DD-PBE0 on HSE06 geometries predicts that Hf on Al's site next to Hf on Al's site in wurtzite AlN (P63mc) (charge +1, spin 1/2, about Cs symmetry, nucleus: Al with 4 N at 1.87 to 1.91 Å, 3.08 Å from the atom with the most spin) has a quadrupole coupling eQVzz/h of ²⁷Al of -3.13 MHz and a net spin on the atom (in its Voronoi cell) of 0.078 electrons.
PBEsol on HSE06 geometries gives a Ga-for-Al substitution next to a N-for-O substitution in α-Al₂O₃ (R3̄c, rhombohedral) (charge 0, spin 1/2, about C1 symmetry, nucleus: Al with 5 O at 1.84 to 2.02 Å and 1 N at 2.03 Å, 2.03 Å from the atom with the most spin) a quadrupole coupling eQVzz/h of ²⁷Al of -3.02 MHz and a net spin on the atom (in its Voronoi cell) of 0.011 electrons.
hybrid DFT (HSE06) gives an Al-for-Hf substitution next to an Y-for-Zr substitution in ordered Hf₀.₅Zr₀.₅O₂ (Pc, monoclinic) (polar orthorhombic phase, Hf and Zr in alternate (001) planes, charge -1, spin 1/2, about C1 symmetry, nucleus: Al with 6 O at 1.91 to 2.02 Å, part of the defect, 1.93 Å from the atom with the most spin) (remark: this charge is never the stable one) a quadrupole coupling eQVzz/h of ²⁷Al of 3.18 MHz, a field-gradient asymmetry η of 0.67, a net spin on the atom (in its Voronoi cell) of -0.009 electrons, a net s spin on the atom (in its PAW sphere) of -0.003 electrons, a net p spin on the atom (in its PAW sphere) of -0.005 electrons and a net d spin on the atom (in its PAW sphere) of -0.001 electrons.
hybrid DFT (HSE06) predicts that an Al-for-Si substitution next to the Li interstitial in low quartz (SiO₂) (charge -1, spin 1/2, about C1 symmetry, nucleus: Al with 4 O at 1.70 to 1.76 Å and 1 Li at 2.56 Å, part of the defect, 5.06 Å from the atom with the most spin) (remark: this charge is never the stable one; the sign means little, as η is near 1) has a quadrupole coupling eQVzz/h of ²⁷Al of 7.73 MHz and a field-gradient asymmetry η of 0.94.
r2SCAN on HSE06 geometries gives substitutional Al next to substitutional Be in cubic diamond (C) (charge 0, spin 1/2, about Cs symmetry, nucleus: Al with 6 C at 1.87 to 2.22 Å and 1 Be at 1.94 Å, part of the defect, 1.97 Å from the atom with the most spin) (remark: the sign means little, as η is near 1) a quadrupole coupling eQVzz/h of ²⁷Al of 9.05 MHz.
r2SCAN on HSE06 geometries gives Al on Y's site next to Si on Y's site in cubic Y2O3 (Ia-3) (charge 0, spin 1/2, on the Y site with 6 O at a mean 2.28 Å and the Y site with 6 O at a mean 2.28 Å, about C1 symmetry, nucleus: Al with 5 O at 1.84 to 2.08 Å, part of the defect, 5.55 Å from the atom with the most spin) (remark: this charge is never the stable one; the sign means little, as η is near 1) a quadrupole coupling eQVzz/h of ²⁷Al of -8.50 MHz.
hybrid DFT (HSE06) gives Al on Zr's site next to C on O's site in monoclinic ZrO2 (P21/c) (charge 0, spin 1/2, on the O site with 3 Zr at a mean 2.09 Å, about C1 symmetry, nucleus: Al with 3 O at 1.78 to 1.89 Å and 1 C at 1.95 Å, part of the defect, 1.95 Å from the atom with the most spin) (remark: this charge is never the stable one) a quadrupole coupling eQVzz/h of ²⁷Al of -14.6 MHz, a field-gradient asymmetry η of 0.47, a net spin on the atom (in its Voronoi cell) of 0.006 electrons, a net s spin on the atom (in its PAW sphere) of -0.004 electrons, a net p spin on the atom (in its PAW sphere) of -0.001 electrons and a net d spin on the atom (in its PAW sphere) of 0.003 electrons.
r2SCAN on HSE06 geometries predicts that an Al-for-Si substitution next to a Si-on-N antisite in beta-Si₃N₄ (charge +1, spin 1/2, on the N site with 3 Si at a mean 1.73 Å, about C1 symmetry, nucleus: Al with 3 N at 1.77 to 1.79 Å and 1 Si at 2.49 Å, part of the defect, 2.49 Å from the atom with the most spin) (remark: this charge is never the stable one) has a quadrupole coupling eQVzz/h of ²⁷Al of 23.4 MHz and a net spin on the atom (in its Voronoi cell) of 0.092 electrons.